DFT results

amorphous Si2N2O, reaction Si-N + CH3OH → Si-OCH3 + H-N of one molecule with one Si-N bond, at one 1.75 Å bond picked as typical, with the attacked Si bonded to 1 O and 3 N, and the leaving N to 3 Si at angles of 87° and 134° to the bond, in the product | r2SCAN+rVV10 (remark: a learned potential made the glass; other bonds change too; the attacked bond doesn't fully break) | distance from the attacked Si to the leaving N: 1.99 Å | distance from the attacked Si to the molecule's O: 1.71 Å | distance from the molecule's O to the transferred H: 2.50 Å | distance from the leaving N to the transferred H: 1.04 Å